First-principles data

1. PdNi (No. 51): r2SCAN magnetization 0.56 T, spin polarization ratio at the Fermi level -70 %